Computed values

Compound	Symmetry	Case	Theory	Remark	Result
zinc-blende GaAs	F-43m	B on Ga's site next to a vacancy of As, net spin 0 μB at charge +1 and 1 μB at charge 0, in a metastable form at charge 0	DD-r²SCAN	such values missed their lab check	emission width at 0 K (electron capture at charge +1) 0.12 eV; emission width at 0 K (hole capture at charge 0) 0.18 eV
hydroxylated α-Al2O3(0001), with 15.3 bridging OH per nm²	-	C atom (in C4H10AlO; bonded to 2 H, C and Al) of the adsorbed product of the step O-AlEt2* + H2O2 → O-AlEt(OEt)* + H2O (earlier: AlEt3 monomer binds at O-H and loses Et as C2H6), coverage 0.73 per nm²	HSE06 ΔSCF on r²SCAN+rVV10 geometries	not checked against measurements; the product may have lower forms	core-level C 1s binding-energy shift (relative to C bonded to 2 H, C and Al in gaseous AlEt3) -1.66 eV
aqueous cleavage of the Si-O bond of Si(OH)2F-OH by F⁻ with NH4⁺	-	associative route in 1 M pre-associated etchant with 3 extra explicit solvent waters	DLPNO-CCSD(T)/CBS//B3LYP-D4 plus ωB97M-V/SMD solvation	this method missed its lab check	Gibbs energy of the reactant complex relative to the separated reactants (25 °C) 7.0 kJ/mol; Gibbs energy of the first transition state relative to the separated reactants (Si-F forms, 25 °C) 26.7 kJ/mol; Gibbs energy of the first intermediate relative to the separated reactants (adduct, 25 °C) -1.6 kJ/mol; Gibbs energy of the third transition state relative to the separated reactants (Si-O breaks and H transfer, 25 °C) 49.1 kJ/mol; Gibbs energy of the product complex relative to the separated reactants (25 °C) 12.8 kJ/mol
clean (001)-oriented slab of monoclinic WO3	-	1.08 nm² surface cell	HSE06//r²SCAN+rVV10	-	highest occupied level of the slab's upper half (relative to vacuum) -9.00 eV; lowest unoccupied level of the slab's upper half (relative to vacuum) -6.71 eV
α-AlF3(01-12) at its sixfold site	-	reaction AlCl3* → Al vacancy + AlCl3(g) at a top Al atom (originally bonded to 6 F), 1.92 nm² cell	rev-vdW-DF2//r²SCAN+rVV10	not checked against measurements; a state may be metastable	desorption energy of the etch product 3.16 eV
Ag at the Σ5 symmetric tilt GB in bcc W with boundary plane (310) and tilt axis [001]	-	W-site substitution, solute areal density 3.15 nm⁻²	LAK + Landauer transport	the same calculation in r2SCAN missed its lab check on pure metals' clean boundaries; may not be converged	specific resistance added to the clean boundary's 0.7 fΩ m²; specific resistance 1.98 fΩ m²; mean electron reflection probability 60.3 %; Landauer conductance per area 0.3043 ×10¹⁵ S/m²
gas-phase ion-pair formation e⁻ + HfBr(NMe2) → HfBr⁻ + NMe2⁺ (rearranged) + e⁻	-	-	ωB97M-V//ωB97X-D3(BJ)	not checked against measurements; the spin-orbit correction may lower a closed shell slightly too much	thermochemical threshold energy at 0 K 9.27 eV
In-Ga-Zn oxide (amorphous, 2:1:3 metal atomic ratio)	-	O atom (bonded to 1 In, 1 Ga and 2 Zn; 2.44 Å from the defect) at an O vacancy holding two H (charge 0; as two H on metals; the missing O was bonded to 3 In and 1 Zn; nearest metals In at 2.0 Å, In at 2.1 Å, Zn at 2.5 Å, In at 2.6 Å and Zn at 3.2 Å)	HSE06 on r²SCAN geometries	such values missed their lab check; a learned potential made the glass	quadrupole coupling C_Q of ¹⁷O 1.96 MHz